HSE06 hybrid DFT gives the (W_{Hf} + La_{Hf}) complex in ordered Hf₀.₅Zr₀.₅O₂ in #7 (polar orthorhombic phase, Hf and Zr in alternate (001) planes, charge -2, spin 3/2, about C1 symmetry, nucleus: O with 1 Hf at 2.01 Å and 2 Zr at 2.02 to 2.15 Å, 2.91 Å from the atom with the most spin) an isotropic hyperfine interaction with the oxygen-17 nucleus of -6.79 MHz, an axial component of the ¹⁷O hyperfine tensor, (A∥ − A_iso)/2 of -0.77 MHz, an e²qQ/h for ¹⁷O of -0.93 MHz, a η of 0.76, a ∫(ρ↑ − ρ↓) dV over the atom's Voronoi cell of 0.028 electrons and a s contribution to the site's PAW-sphere spin magnetisation of 0.002 electrons.

DD-PBE0 on HSE06 geometries gives the (N_{O} + Li_{Mg}) complex in rock-salt MgO (charge +3, spin 1/2, about Cs symmetry, nucleus: O with 1 N at 1.36 Å and 4 Mg at 2.13 to 2.41 Å, 1.36 Å from the atom with the most spin, mean of 2 alike) an isotropic hyperfine interaction with the oxygen-17 nucleus of -21.6 MHz, an axial component of the ¹⁷O hyperfine tensor, (A∥ − A_iso)/2 of -29.6 MHz, an e²qQ/h for ¹⁷O of -12.9 MHz and a ∫(ρ↑ − ρ↓) dV over the atom's Voronoi cell of 0.152 electrons.

r²SCAN on HSE06 geometries gives the (Hᵢ + Li_{Ga}) complex in beta-Ga₂O₃ (charge 0, spin 1/2, on the Ga site with 4 O at a mean 1.84 Å, about C1 symmetry, nucleus: O with 3 Ga at 1.85 to 2.00 Å, 2.5 Å from the atom with the most spin) (remark: in a test radical the isotropic part was over 25% off the all-electron value) an isotropic hyperfine interaction with the oxygen-17 nucleus of -40.5 MHz and an axial component of the ¹⁷O hyperfine tensor, (A∥ − A_iso)/2 of -29.0 MHz.

DD-PBE0 on HSE06 geometries predicts that the (Ge_{Al} + F_{O}) complex in sapphire (Al₂O₃) (charge -1, spin 1/2, about C1 symmetry, nucleus: O with 4 Al at 1.87 to 1.98 Å, 2.89 Å from the atom with the most spin) (remark: this charge is never the stable one) has an isotropic hyperfine interaction with the oxygen-17 nucleus of -64.6 MHz, an axial component of the ¹⁷O hyperfine tensor, (A∥ − A_iso)/2 of -5.72 MHz, an e²qQ/h for ¹⁷O of 2.57 MHz and a ∫(ρ↑ − ρ↓) dV over the atom's Voronoi cell of 0.057 electrons.

DD-PBE0 on HSE06 geometries predicts that the (Oᵢ + Zr_{Hf}) complex in HfO₂ in #29 (charge -1, spin 1/2, about C1 symmetry, nucleus: O with 3 Hf at 2.03 to 2.18 Å, 2.37 Å from the atom with the most spin) (remark: this charge is never the stable one; the electron may be partly the host's own) has an isotropic hyperfine interaction with the oxygen-17 nucleus of -3.91 MHz, an axial component of the ¹⁷O hyperfine tensor, (A∥ − A_iso)/2 of -3.22 MHz, an e²qQ/h for ¹⁷O of 1.14 MHz and a ∫(ρ↑ − ρ↓) dV over the atom's Voronoi cell of 0.017 electrons.

HSE06 hybrid DFT predicts that Bi on La's site in hexagonal La2O3 in P-3m1 (charge +1, spin 1/2, about C3v symmetry, nucleus: O with 1 Bi at 2.14 Å and 3 La at 2.42 to 2.43 Å, 2.75 Å from the atom with the most spin) (remark: this charge is never the stable one) has an isotropic hyperfine interaction with the oxygen-17 nucleus of 5.41 MHz, an axial component of the ¹⁷O hyperfine tensor, (A∥ − A_iso)/2 of -0.78 MHz, an e²qQ/h for ¹⁷O of -3.84 MHz, a η of 0.00, a ∫(ρ↑ − ρ↓) dV over the atom's Voronoi cell of -0.002 electrons and a s contribution to the site's PAW-sphere spin magnetisation of -0.001 electrons.

r²SCAN on HSE06 geometries predicts that the (Zr_{Si} + Hf_{Si}) complex in low quartz (SiO₂) (charge -1, spin 1/2, about C1 symmetry, nucleus: O with 1 Si at 1.59 Å and 1 Zr at 1.97 Å, 1.97 Å from the atom with the most spin) (remark: a lower, rearranged state exists; in a test radical the isotropic part was over 25% off the all-electron value) has an isotropic hyperfine interaction with the oxygen-17 nucleus of -11.7 MHz and an axial component of the ¹⁷O hyperfine tensor, (A∥ − A_iso)/2 of -2.30 MHz.

PBEsol on HSE06 geometries predicts that a Mn_{Ga} center in InGaZnO₄ in #10 (Ga and Zn ordered in rows, charge -1, spin 5/2, about Cs symmetry, nucleus: O with 2 Zn at 1.93 Å, 1 Ga at 2.01 Å and 1 Mn at 2.06 Å, 2.06 Å from the atom with the most spin) has an isotropic hyperfine interaction with the oxygen-17 nucleus of -9.13 MHz, an axial component of the ¹⁷O hyperfine tensor, (A∥ − A_iso)/2 of -0.99 MHz, an e²qQ/h for ¹⁷O of 1.01 MHz and a ∫(ρ↑ − ρ↓) dV over the atom's Voronoi cell of 0.086 electrons.

PBEsol on HSE06 geometries predicts that a Cr_{Zr} center in monoclinic ZrO₂ in #14 (charge -1, spin 3/2, about C1 symmetry, nucleus: O with 1 Cr at 2.05 Å and 2 Zr at 2.06 to 2.14 Å, 2.05 Å from the atom with the most spin) has an isotropic hyperfine interaction with the oxygen-17 nucleus of 3.39 MHz, an axial component of the ¹⁷O hyperfine tensor, (A∥ − A_iso)/2 of 1.39 MHz, an e²qQ/h for ¹⁷O of -2.67 MHz and a ∫(ρ↑ − ρ↓) dV over the atom's Voronoi cell of 0.016 electrons.

r²SCAN on HSE06 geometries predicts that Ge on Hf's site in HfSiO4 in I41/amd (charge +1, spin 1/2, about C1 symmetry, nucleus: O with 1 Si at 1.64 Å and 2 Hf at 2.15 to 2.24 Å, 2.53 Å from the atom with the most spin) (remark: in a test radical the isotropic part was over 25% off the all-electron value) has an isotropic hyperfine interaction with the oxygen-17 nucleus of -22.4 MHz and an axial component of the ¹⁷O hyperfine tensor, (A∥ − A_iso)/2 of -21.3 MHz.

DD-PBE0 on HSE06 geometries predicts that the (Zn_{In} + F_{O}) complex in bixbyite In₂O₃ (charge +1, spin 1/2, on the In site with 6 O at a mean 2.19 Å, about C1 symmetry, nucleus: O with 1 Zn at 2.05 Å and 3 In at 2.24 to 2.39 Å, 2.57 Å from the atom with the most spin) has an isotropic hyperfine interaction with the oxygen-17 nucleus of -43.6 MHz, an axial component of the ¹⁷O hyperfine tensor, (A∥ − A_iso)/2 of -65.9 MHz, an e²qQ/h for ¹⁷O of -7.62 MHz and a ∫(ρ↑ − ρ↓) dV over the atom's Voronoi cell of 0.415 electrons.

r²SCAN on HSE06 geometries predicts that the (O_{N} + O_{N}) complex in wurtzite AlN in #186 (charge +1, spin 1/2, about Cs symmetry, nucleus: O with 4 Al at 1.87 to 2.00 Å, part of the defect, 2.0 Å from the atom with the most spin, mean of 2 alike) (remark: this charge is never the stable one; in a test radical the isotropic part was over 25% off the all-electron value) has an isotropic hyperfine interaction with the oxygen-17 nucleus of -178 MHz and an axial component of the ¹⁷O hyperfine tensor, (A∥ − A_iso)/2 of -9.46 MHz.

DD-PBE0 on HSE06 geometries gives a Mo_{Sn} center in rutile SnO₂ (charge 0, spin 1, about C2h symmetry, nucleus: O with 2 Sn at 2.05 to 2.06 Å and 1 Mo at 2.06 Å, 2.06 Å from the atom with the most spin, mean of 2 alike) an isotropic hyperfine interaction with the oxygen-17 nucleus of 1.10 MHz, an axial component of the ¹⁷O hyperfine tensor, (A∥ − A_iso)/2 of -2.46 MHz, an e²qQ/h for ¹⁷O of 5.65 MHz and a ∫(ρ↑ − ρ↓) dV over the atom's Voronoi cell of 0.065 electrons.

PBEsol on HSE06 geometries predicts that the (Oᵢ + Oᵢ) complex in cubic Y₂O₃ (charge +1, spin 1/2, about C1 symmetry, nucleus: O with 1 O at 1.46 Å and 3 Y at 2.23 to 2.43 Å, part of the defect, 2.72 Å from the atom with the most spin) has an isotropic hyperfine interaction with the oxygen-17 nucleus of 1.01 MHz, an axial component of the ¹⁷O hyperfine tensor, (A∥ − A_iso)/2 of -1.98 MHz, an e²qQ/h for ¹⁷O of -17.1 MHz and a ∫(ρ↑ − ρ↓) dV over the atom's Voronoi cell of 0.012 electrons.

r²SCAN on HSE06 geometries predicts that the (V_{Zn} + Ag_{Zn}) complex in zincite (ZnO) (charge +1, spin 1, about C1 symmetry, nucleus: O with 3 Zn at 2.01 Å, with the most spin) (remark: the ground state is unsure; in a test radical the isotropic part was over 25% off the all-electron value) has an isotropic hyperfine interaction with the oxygen-17 nucleus of -36.5 MHz and an axial component of the ¹⁷O hyperfine tensor, (A∥ − A_iso)/2 of -43.0 MHz.